| Crystal | System | Functional | Remark | log10 of the equilibrium fractional coverage of the molecular (non-dissociated) precursor state at 250 °C, ignoring its reactions |
|---|---|---|---|---|
| OH-terminated amorphous Al2O3 (7.2 OH nm⁻²) | (tert-butyl)phosphine adsorbed, 1.11 nm² periodic slab, gas held at 10 Pa | transition-state theory on optB88-vdW//r²SCAN+rVV10 | not checked against measurements; one patch of a glass that a learned potential made; the slab has a lower form | -4.1 |
| methylated amorphous SiO2 (a model of SiOCH), with 2.8 Si-CH3 and 1.4 OH per nm², carrying the product of O-H* + MoO2Br2 → O-MoO2Br* + HBr | H2 adsorbed, 1.45 nm² cell, gas at 10 Pa | transition-state theory on rev-vdW-DF2//r²SCAN+rVV10 | not checked against measurements; one patch of a glass that a learned potential made; the slab may have a lower form | -7.4 |
| a-Si3N4 with an areal density of 4.3 per nm² for NH2 and 4.3 per nm² for NH | 1-hexene adsorbed, 1.16 nm² periodic slab, gas held at 10 Pa | transition-state theory on rev-vdW-DF2//r²SCAN+rVV10 | not checked against measurements; one patch of a glass that a learned potential made; the slab has a lower form | -7.6 |
| bare W(110) | hexafluoroacetylacetone (enol) adsorbed, 1.13 nm² cell, gas at 10 Pa | transition-state theory on optB88-vdW//r²SCAN+rVV10 | not checked against measurements | 0.0 |
| bare (100) face of TiN | bis(tert-butylimido)bis(dimethylamido)molybdenum adsorbed on a full inhibitor layer of ethanol (bound by EtOH → C2H5O* + ½ H2; 6.7 per nm²), less one molecule per cell,, 1.78 nm² periodic slab, gas held at 10 Pa | transition-state theory on optB88-vdW//r²SCAN+rVV10 | not checked against measurements; with estimated vibrations | -7.8 |
| clean Ru(0001) surface | (diisopropylamino)silane adsorbed on a full inhibitor layer of aniline (bound by aniline → C6H6N* + ½ H2; 1.9 per nm²), less one molecule per cell,, 1.57 nm² periodic slab, gas held at 10 Pa | transition-state theory on optB88-vdW//r²SCAN+rVV10 | not checked against measurements; with estimated vibrations | 0.0 |
| H-passivated Si(100)-2×1 with each dimer atom bonded to one H | tetrakis(dimethylamido)hafnium adsorbed on a full inhibitor layer of butylphosphonic acid (bound by BuPO3H2 + H* → PC4H10O3* + H2; 5.1 per nm²), less one molecule per cell,, 1.18 nm² periodic slab, gas held at 10 Pa | transition-state theory on optB88-vdW//r²SCAN+rVV10 | not checked against measurements; with estimated vibrations | -6.7 |
| hydroxylated monoclinic ZrO2(-111), with 4.5 bridging OH per nm², carrying the product of O-H* + MoO2Cl2 → O-MoO2Cl* + HCl | H2 adsorbed, 1.33 nm² periodic slab, gas held at 10 Pa | transition-state theory on r²SCAN+rVV10 | not checked against measurements; the precursor's own reaction is doubtful | -7.9 |
| chlorinated monoclinic HfO2(-111), with 2.3 terminal Cl and 6.9 bridging Cl per nm² | bis(cyclopentadienyl)ruthenium adsorbed, 1.31 nm² cell, gas at 10 Pa | transition-state theory on r²SCAN+rVV10 | not checked against measurements; includes the strain of a crowded layer | -7.9 |
| clean Mo(110) surface | (tert-butylimido)tris(dimethylamido)tantalum adsorbed, 1.12 nm² periodic slab, gas held at 10 Pa | transition-state theory on optB88-vdW//r²SCAN+rVV10 | not checked against measurements | 0.0 |
| OH-terminated amorphous Ta2O5 (4.7 groups/nm²) with Mo(CO)5* from Mo(CO)6 adsorption (CO given off as the byproduct) | H2 adsorbed, 1.27 nm² periodic slab, gas held at 10 Pa | transition-state theory on r²SCAN+rVV10 | not checked against measurements; one patch of a glass that a learned potential made; the slab has a lower form | -7.2 |
| Cu2O(100) model of the Cu native oxide, with 5.6 bridging OH sites per nm² | HfCl4 adsorbed on a full inhibitor layer of (dimethylamino)trimethylsilane (bound by SiMe3(NMe2) + H* → SiC3H9* + C2H7N; 2.8 per nm²), 1.43 nm² periodic slab, gas held at 10 Pa | transition-state theory on r²SCAN+rVV10 | not checked against measurements; with estimated vibrations | -10.1 |
| clean Cu(111) surface | pentanenitrile adsorbed, 0.88 nm² periodic slab, gas held at 10 Pa | transition-state theory on rev-vdW-DF2//r²SCAN+rVV10 | this method missed its lab check on desorption | -6.7 |
| OH-terminated amorphous TiO2 (4.1 OH nm⁻²) | tetrakis(dimethylamido)hafnium adsorbed on a full inhibitor layer of bis(dimethylamino)dimethylsilane (bound by SiMe2(NMe2)2 + H* → SiC4H12N* + C2H7N; 2.0 per nm²), less one molecule per cell,, 1.46 nm² periodic slab, gas held at 10 Pa | transition-state theory on r²SCAN+rVV10 | not checked against measurements; one patch of a glass that a learned potential made; with estimated vibrations | -0.3 |
| bare Pt(111) | tetrakis(dimethylamido)hafnium adsorbed on a full inhibitor layer of acetylacetone (enol) (bound by Hacac → C5H7O2* + ½ H2; 2.4 per nm²), less one molecule per cell,, 1.67 nm² cell, gas at 10 Pa | transition-state theory on rev-vdW-DF2//r²SCAN+rVV10 | not checked against measurements; with estimated vibrations | -6.1 |
| amorphous Si2N2O with 1.7 NH2, 3.4 OH and 3.4 NH per nm² | HfCl4 adsorbed on a full inhibitor layer of (dimethylamino)trimethylsilane (bound by SiMe3(NMe2) + H* → SiC3H9* + C2H7N; 2.5 per nm²), less one molecule per cell,, 1.18 nm² cell, gas at 10 Pa | transition-state theory on r²SCAN+rVV10 | not checked against measurements; one patch of a glass that a learned potential made; the slab has a lower form; with estimated vibrations | -3.9 |